Simulation summary

interfacial Si dangling bond (O₂Si back-bonds) at the Si(001)/SiO2 interface, structural model 2, 0.9 Å into the amorphous SiO2 from interface 1, total charge 0, reaction: Si-Cl + H2O → Si-OH + HCl by r2SCAN+rVV10 (remark: one path at one site in one model; not checked against measurements) => forward barrier 1.42 eV, reverse barrier 1.63 eV, reaction energy (final less initial state) -0.21 eV
Ga dangling bond back-bonded to three N atoms near the interface of SiO2 on the polar faces of Al0.25Ga0.75N, 0.6 Å into the Al0.25Ga0.75N from interface 1, the metal face, (0001), of Al0.25Ga0.75N against SiO2, total charge 0, reaction: among the atoms of Ga-H + H2O, a step that breaks Ga-H and O-H and forms Ga-O and H-H by HSE06 (remark: one path at one site in one model; a more direct path may be much lower; not checked against measurements) => forward barrier 1.15 eV, reverse barrier 0.06 eV
silicon dangling bond with two Si neighbors and one O neighbor, near the interface between Si(001) and HfO2, 0.6 Å into the Si from interface 2, the lower (001) face of Si against HfO2, total charge 0, reaction: Si• + H2O → Si-OH + H by HSE06 (remark: one path at one site in one model; the released atom ends up bonded, not free; an end point may not be fully relaxed; more than one step, with one saddle converged; the path dips below its start; not checked against measurements) => forward barrier 0.89 eV